Simulation summary

[PBEsol on r2SCAN+rVV10 geometries] layered Ruddlesden-Popper perovskite Sr3Sn2O7, Cmc21, zero stress, ideal RP cell axes, a ≤ b (remark: not checked against measurements): a-axis Born effective charge averaged over the O atoms = -2.27 e, average Born effective charge of O along the b axis = -2.27 e, Born effective charge along c averaged over all O ions = -2.22 e
[HSE06 hybrid DFT] bixbyite scandium(III) oxide, point defect Mg_{i} (remark: a lower state may be missing; the carriers may be the host's own; this method missed its lab check on levels): 300 K emission peak width (FWHM) for capture of a VBM hole by the +1 charge state = 0.66 eV
[r2SCAN + a Boltzmann size-effect model] In2RuLi (space group Fm-3m), J ⟂ [110] within the (001) surface plane, single crystal, Fuchs-Sondheimer-type diffuse surfaces with p = 0 (remark: not checked against measurements; its bulk resistivity comes from a calculation that missed its lab check): resistivity of a 5 nm wide square wire at 295 K = 29.8 μΩ cm, resistivity of a 10 nm wide square wire at 295 K = 20.5 μΩ cm, resistivity of a 20 nm wide square wire at 295 K = 15.7 μΩ cm
[r2SCAN meta-GGA] low-density amorphous InGaZnO4 (5.53 g/cm³), O atom (bonded to 2 In and 2 Ga; 3.89 Å from the defect) at an O vacancy holding one H (charge +1; as H on metal; the missing O was bonded to 2 In, 1 Ga and 1 Zn; nearest metals Ga at 1.7 Å, Zn at 2.0 Å, In at 2.6 Å, In at 2.9 Å and Ga at 3.2 Å) (remark: not checked against measurements; a learned potential made the glass; without the cell's charged background, about 0.2 eV higher per unit of positive charge; with the core hole its sign may differ): initial-state contribution to the O 1s binding energy shift from the average over O atoms in the defect-free film = 0.21 eV, initial-state O 1s core-level binding energy shift relative to the same atom in the defect-free structure = 0.14 eV
[HSE06//r2SCAN+rVV10] (10-10) surface of wurtzite ZnO with 4.5 HCl per nm² adsorbed on the bare surface, reaction HCl(g) → HCl(surface, split or whole), 1.34 nm² surface cell (remark: not checked against measurements): mean differential reaction energy over the range from zero to this coverage = -2.04 eV, average ΔE of reaction over the coverage range from 3.0 per nm² to the present coverage = -1.90 eV
[ωB97M-V//ωB97X-D3(BJ)] gas-phase dissociation BH3(PMe3) → BH3 + PMe3 (remark: not checked against measurements): BDE(0 K) = 1.63 eV
[B2GP-PLYP-D3(BJ)//ωB97X-D3(BJ)] dissociative electron attachment to gas-phase As(OH) giving OH⁻ and As (remark: not checked against measurements): thermochemical reaction threshold ΔE(0 K) = 1.46 eV
[DFT (PBEsol)] polar orthorhombic (Pca21) ZrO2 with Al on 6.25% of the cation sites and compensating vacancies on 1.56% of the O sites, (001) film at 0% biaxial strain, one quasi-random Zr30Al2O63 cell, single domain, axis 1 the long one and 3 along the polarization as counted from fluorite (remark: not checked against measurements): piezoelectric constant e33 = -1.40 C/m2, piezoelectric constant e31 = -1.20 C/m2, piezoelectric constant e32 = -2.07 C/m2, piezoelectric constant e15 = -0.23 C/m2, piezoelectric constant e24 = 1.13 C/m2